When the gas-phase silylation reaction SiBr4 + SiHCl3 → SiBr3SiCl3 + HBr is calculated with ωB97X-D3(BJ), the first reactant's reacting Si–Br bond length is 2.18 Å, the Mayer bond order of the reacting Si-Br bond in the first reactant is 1.26, the q_Hirshfeld(Si) in the first reactant is 0.25 e, the length of the reacting H–Si bond in the second reactant is 1.47 Å and the Mayer bond order in reactant 2 of the H–Si bond involved in the reaction is 0.94. When the gas-phase insertion SiBr4 + SiHCl → SiHBrClSiBr3 is calculated with ωB97X-D3(BJ), the first reactant's reacting Si–Br bond length is 2.18 Å, the Mayer bond order of the reacting Si-Br bond in the first reactant is 1.26 and the q_Hirshfeld(Si) in the first reactant is 0.25 e.